Zr2FeIn3 in P63/mmc, on the lattice of Zr2FeAl3 | PBEsol | elastic stiffness constant C13 158.5 GPa | elastic stiffness constant C33 391.4 GPa | elastic stiffness constant C44 124.7 GPa | Poisson's ratio (Hill) 0.291 | longitudinal acoustic velocity (polycrystalline average) 6.353 km s⁻¹ | shear sound speed (polycrystalline) 3.446 km s⁻¹